crystal	case	functional	remark	shortest lattice parameter of the pseudocubic cell [Å]	second-longest pseudocubic lattice parameter [Å]	largest pseudocubic lattice parameter [Å]
antipolar Pbca-HfO2 with 3.12% of the host cations replaced by barium and 1.56% of the oxygen sites left vacant to compensate	0 GPa, Hf31BaO63 quasirandom supercell, single configuration	DFT-r2SCAN	not checked against measurements	5.012	5.096	5.256
silicon-doped Hf0.5Zr0.5O2, monoclinic P21/c polymorph, 18.8% cation-site doping	0 GPa, Hf13Zr13Si6O64 quasirandom supercell, single configuration	DFT-r2SCAN	not checked against measurements; the monoclinic phase is strongly distorted	5.048	5.059	5.350